Computed values

* MoRe3S4Te4 [R3m, #160], tellurium-site arsenic (As_Te) (next to 3 Re), substituted fraction x = 1/8: PBE unit-cell parameter a 7.179 Å, length of lattice vector c 17.73 Å, mean dopant–neighbour distance over the 3 closest atoms 2.621 Å, volume change per atom -0.748 %
* ordered ZnSe0.5Te0.5 [P3m1, #156]: PBEsol unit-cell parameter a 4.128 Å, length of lattice vector c 6.780 Å